DFT results

Fe3Pd5 (Pmm2) by MACE-MPA-0 (machine-learned potential) -> mean atomic volume 14.4 Å3/atom
ordered KCl0.5Br0.5 (R-3m), +1.5% uniaxial strain along [11-20] by SevenNet-l3i5+D3(BJ) (machine-learned potential) -> lowest ω_opt(Γ) (< 0 if imaginary) 83.22 cm-1
Sc3AlN4 (P-43m) by GGA-PBEsol -> mean atomic volume 13.3 Å3/atom
CSi7 (R3m) by GGA-PBEsol -> mean atomic volume 17.5 Å3/atom
CsCoTlF6 (Imma) by PBE+U -> net spin moment 0.00 μ_B/atom
ordered Ga0.2Al0.8Sb (Imm2), -1% uniaxial strain along [010] by GGA-PBEsol -> maximum first-shell bond length around aluminum 2.669 Å, average lateral strain 0.257 %
LaAl2BiO6 (R32) by r²SCAN -> calculated min. direct gap 3.313 eV
TlScSe2 (R-3m) by rev-vdW-DF2 -> directional harmonic mean hole mass ⟨1/mh*⟩⁻¹ 0.234 m₀